Simulation summary

At the PBE0-D3(BJ) level, gaseous SnF(OH)3 shows a Sn-F bond length (central atom to ligand) of 1.911 Å, a Sn-O bond length (central atom to ligand) of 1.931 Å, an intrinsic atomic orbital charge on the central Sn of 1.97 e and a net atomic charge of the central tin atom by Bader partitioning of 2.53 e.